Q: What does HSE06 hybrid DFT give for monoclinic Sc₃BiSe₄TeS (Cm) (remark: doubtful: it includes the strain energy of another functional's geometry)?
A: The energy of mixing from Bi4Se4TeS and Sc4Se4TeS in the C2/m structure is 6.318 meV/atom.

Task: estimate the DFT-LDA result for monoclinic ordered ScBiSe₂Te₀.₅S₀.₅ (C2/m) (remark: doubtful: it includes the strain energy of another functional's geometry).
Answer: energy of mixing from Bi4Se4TeS and Sc4Se4TeS in the C2/m structure 28.45 meV/atom